First-principles data

Crystal  Case  Theory  Density of states N(E) averaged over approximately EF ± 0.4 eV [states/eV per atom]  Spin polarization P close to the Fermi level [%]  net spin magnetization integrated over the cell [Bohr magnetons]  Maximum site-projected spin moment [Bohr magnetons]
Ag2Br6Mo  neutral Ag_Mo in a sheet, 36-atom cell  hybrid DFT (HSE06)  0.213  87.41  3  1.863